DFT results

Crystal & Symmetry & System & Functional & Remark & Result \\
\hline
SiO$_2$/Si(111) & - & Si dangling bond (backed by three Si, a centre of the Pb family) near the interface, located in Si, interface 2 at a distance of 0.8 Å & TASK & one site in one model; one charge is only metastable; the same calculation in HSE06 failed its lab check & transition level above valence band of Si (+1/0) -0.28 eV \\
TiN(111), with a full layer of O in the places of the next N, and H on one O in three & - & reaction O-H* + HfCp2Cl2 → O-Hf(C5H5)Cl2* + CpH (HfCp2Cl2 = dichlorobis(cyclopentadienyl)hafnium), 0.93 nm² cell & r2SCAN+rVV10 & this method missed its lab check on barriers; a structure isn't fully relaxed; the path was followed in a higher electronic state & activation barrier (from the adsorbed state) 1.80 eV; transition-state energy (relative to the separated reactants) 0.72 eV \\
clean Si(001)-2×1 & - & band of the Ge-Si stretch of SiH2 bonded to Ge and Si (mixed with the motion of the slab's own bonds; one mode per cell) at the reacting site after the step Si2H6(g) → Si2H5* + H* (at the two atoms of one dimer (bare Si and bare Ge)), 2.4 nm² cell & GGA-PBEsol & not checked against measurements; the product may have lower forms; rough, from few k-points & infrared intensity (per cell, summed over both in-plane directions) 4.9 km/mol \\
interface formed by two C54-structured TiSi$_2$ (001) surfaces separated by a layer of fluorine (3.4 atoms/nm²) & - & layers listed bottom to top, close-packed rows aligned, a < b < c setting & GGA-PBEsol & the same calculation in r2SCAN missed its lab check; an idealized interface; the parted faces rebuild & work of separation (at the weakest cut) 2.39 J/m² \\
bare W(110) & - & bis(tert-butylimido)bis(dimethylamido)molybdenum adsorbed on a full inhibitor layer of (dimethylamino)trimethylsilane (bound by SiMe3(NMe2) → SiC5H14N* + ½ H2; 2.0 per nm²), 1.48 nm² cell, gas at 10 Pa & transition-state theory on r2SCAN+rVV10 & not checked against measurements; with estimated vibrations & log10 of the equilibrium fractional coverage by the intact molecule, ignoring reactions (250 °C) -10.0 \\
amorphous Al2O3 with 7.2 OH per nm² & - & reaction O-H* + Mo(NtBu)2(NMe2)2 → O-Mo(NtBu)2(NMe2)* + HNMe2 (Mo(NtBu)2(NMe2)2 = bis(tert-butylimido)bis(dimethylamido)molybdenum) at a full inhibitor layer of acetylacetone (enol) (bound by Hacac + OH* → C5H7O2* + H2O; 3.6 per nm²), 1.11 nm² cell, gas at 10 Pa & transition-state theory on optB88-vdW//r2SCAN+rVV10 & not checked against measurements; a surface atom is drawn up, over an unknown barrier; an unconfirmed saddle; crowded by its periodic images; one patch of a glass that a learned potential made; the slab has a lower form; with estimated vibrations & Arrhenius activation energy of the reaction from the adsorbed state (250 °C) 1.44 eV; log10 of the rate constant of the reaction from the adsorbed state in s⁻¹ (250 °C) -3.8 \\
thermal ALD of Mo on Mo(110) from Mo((CH3)3CN)2Cl2, then AlH3(N(CH3)3) & - & doses: 10 Pa for 2 s then 100 Pa for 10 s, with 5 s purges & a mean-field microkinetic model on RPBE//rev-vdW-DF2 (worse than guessing on published processes) & this model missed its lab check; the model has no sink for the precursor's carbon, so any that stays limits growth; the cycles deposit an excess of the co-reactant's metal, off the film's composition, with solid AlN favoured; the co-reactant alone keeps depositing its own metal & net Mo growth per cycle (400 °C) 0.79 atoms/nm² \\
NbF$_3$ + F channel of gas-phase NbF$_4$ dissociation & - & - & PBE0-D3(BJ)//ωB97X-D3(BJ) & not checked against measurements; a ground state's spin is unsure & bond dissociation energy at 0 K 5.60 eV \\
slab of Ge(111) whose top-layer atoms are each capped with one Cl & - & etch step (*Ge)3GeCl + HF(g) → (*Ge)2GeClF + *GeH (HF breaking the Ge-Ge back bond), 1.25 nm² supercell & r2SCAN+rVV10 & - & change in the cell's outward dipole (at the transition state, from the surface before the step) -0.01 e Å; Hirshfeld charge of the reacting F atom (at the transition state) -0.11 e; Hirshfeld charge of the reacting H atom (at the transition state) 0.03 e; change in the cell's outward dipole (with the products adsorbed, from the surface before the step) -0.02 e Å \\
ClF$_3$ on Si$_{0.5}$Ge$_{0.5}$(100)-(2×1):H, one H on every dimer atom & - & not dissociated, surface concentration 0.82E14 cm-2 & r2SCAN+rVV10 & one random arrangement of the alloy; at best metastable, as a reacted form is lower in r2SCAN+rVV10 & deformation energy of the surface 0.18 eV; deformation energy of the adsorbate 0.39 eV; interaction energy of the deformed adsorbate and surface -1.12 eV; nonlocal dispersion term of the adsorption energy -0.19 eV; zero-point energy change on adsorption -0.01 eV; highest harmonic wavenumber of the adsorbate 615 cm-1 \\
N on O's site with added F near the interface of amorphous Al2O3 on amorphous InGaZnO4 & - & 2.5 Å into the amorphous InGaZnO4 from interface 1 & r²SCAN & one site in one model; includes a wider rearrangement of the stack; its depth differs with its charge; not checked against measurements & binding energy (positive if bound) relative to a free F atom (Fermi level at the VBM of amorphous InGaZnO4) 2.37 eV; binding energy (positive if bound) relative to a free F atom (Fermi level at mid-gap of amorphous InGaZnO4) 3.57 eV \\
W_Mo defect in a free-standing 2H-MoTe$_2$ monolayer & - & - & HSE06 & not checked against measurements & formation energy when neutral (from bcc W and bcc Mo) 0.60 eV \\
reaction CF$_2$Br(g) + e⁻ → CFBr(g) + F⁻(g) & - & - & CCSD(T)//ωB97X-D3(BJ) & not checked against measurements & thermochemical threshold energy at 0 K 0.59 eV \\
dissociation of adsorbed CH$_2$C(O)CHCHC(CC)CC into adsorbed CH$_2$C(O)CHCC(CC)CC and H on Ru(10-11) & - & - & harmonic transition-state theory on r2SCAN+rVV10//rev-vdW-DF2 & the same calculation in rev-vdW-DF2 missed its lab check on barriers & log10 of the forward rate constant in s⁻¹ (200 °C) 4.5; log10 of the forward rate constant in s⁻¹ (300 °C) 6.1; log10 of the forward rate constant in s⁻¹ (400 °C) 7.3; log10 of the backward rate constant in s⁻¹ (300 °C, per site at unit coverages) 5.0 \\
F on the clean (-111) surface of monoclinic HfO$_2$ & - & adsorbate density 0.76 nm^-2 & rev-vdW-DF2//r2SCAN+rVV10 & not checked against measurements & adsorption energy (negative if bound) -3.19 eV; adsorption energy (against half a free F2 molecule) -2.01 eV \\
wurtzite GaN & P63mc & Sn on Ga's site next to a vacancy of Ga, net spin 1 μB at charge -1 and 0 μB at charge -2 & DD-r2SCAN & such values missed their lab check & emission width at 0 K (electron capture at charge -1) 0.44 eV; emission width at 0 K (hole capture at charge -2) 0.39 eV \\
BCl$_3$ precursor or reactant on an unpassivated β-Ga$_2$O$_3$(010) surface & - & not dissociated, surface concentration 0.73E14 cm-2 & r2SCAN+rVV10 & the surface is metastable, as it has a lower form; at best metastable, as a reacted form is lower in r2SCAN+rVV10 & shortest bond from adsorbate Cl to surface Ga 2.37 Å; shortest bond from adsorbate B to surface O 1.40 Å; largest change in B-Cl bond length on adsorption 0.253 Å \\
clean (010) face of orthorhombic NiSi (Pnma, shortest axis b) & - & surface Ni atom (bonded to 4 Si, and to O of the adsorbate; level with the adsorbate-free surface's top heavy atom) beside reacted O3 (split into O (on Si) and 2 × O (on Ni and Si)), 0.89 nm⁻² coverage & r2SCAN on r2SCAN+rVV10 geometries & the thin slab distorts; the surface is metastable, as it has a lower form; other products may be lower & Bader charge of Ni (ground state) -0.31 e; Bader charge of Ni (with the core hole, counting its charge) 0.08 e \\
the aqueous cleavage of the Si-O bond of Si(OH)-O at a corner of the cube Si8O12, whose other corners bear H (a cluster model of SiO2) by H3PO4 & - & 3 further explicit waters, etchant at 1 mol/L, associative path & LC-ωPBE-D3(BJ)/SMD//B3LYP-D4 & this method missed its lab check & Gibbs energy barrier at 25 °C (largest rise from the reactants or any minimum reached first) 75.1 kJ/mol; log10 of the Eyring rate per bond in s⁻¹ (25 °C, 1 mol/L of etchant) -0.4 \\
gas-phase reaction InH2(NHtBu) → InH2 + NHtBu & - & - & a collision-limit estimate on ωB97M-V//PBE0-D3(BJ) & not checked against measurements & log10 of an upper bound on the high-pressure rate constant in s⁻¹ (200 °C) -14.1; log10 of an upper bound on the high-pressure rate constant in s⁻¹ (300 °C) -8.4; log10 of an upper bound on the high-pressure rate constant in s⁻¹ (400 °C) -4.4 \\
atomic I adsorbed on Sc/Si-terminated ScSi(010) (axes c < a < b) & - & - & r2SCAN+rVV10//rev-vdW-DF2 & the same calculation in rev-vdW-DF2 missed its lab check; the program warned about an electronic state & adsorption energy (negative if bound) -3.99 eV; formation energy (against HI(g) and H2(g)) -2.90 eV \\
the gas-phase ligand exchange Ni(acac)2 + AlH3 → NiH(acac) + AlH2(acac) & - & acac: acetylacetonate & transition-state theory with Eckart tunneling on ωB97M-V//ωB97X-D3(BJ) & not checked against measurements; in ωB97M-V at 300 °C it's limited by collisions, so only an upper bound; a ground state's spin is unsure; overstated, as the saddle lies below the reactants & log10 of the reaction probability per collision (100 °C, high-pressure limit) 0.0; log10 of the reaction probability per collision (200 °C, high-pressure limit) 0.0; log10 of the reaction probability per collision (300 °C, high-pressure limit) 0.0; log10 of the reaction probability per collision (400 °C, high-pressure limit) 0.0 \\
isolated Ru adatom on Ta(110) whose top layer contains Sn at a fraction of 1/4 & - & - & transition-state theory on r2SCAN+rVV10 & not checked against measurements; probably depends on the cell's size; the added element's arrangement is assumed & rate per path of hopping in the easiest direction (25 °C) 2e-14 s⁻¹; rate per path of hopping in the easiest direction (100 °C) 3.4e-09 s⁻¹; rate per path of hopping in the easiest direction (250 °C) 0.0032 s⁻¹; rate per path of hopping in the easiest direction (400 °C) 6.6 s⁻¹ \\
a-SiO$_2$ with 4.1 Si-CH$_3$ groups/nm² & - & etch step (*O)3Si(CH3) + HCl(g) → (*O)2SiCl(CH3) + *OH (HCl breaking the Si-O back bond), at the Si atom initially coordinated to three O at 1.61, 1.64 and 1.66 Å and one C at 1.84 Å, breaking the 1.66 Å bond, 1.45 nm² supercell & HSE06-D3(BJ)//r2SCAN+rVV10 with a CCSD(T) cluster correction & not checked against measurements; may include the release of crowding strain; one patch of a glass that a learned potential made; one site of one small amorphous model & reaction energy (from the separated reactants to the product) -0.92 eV \\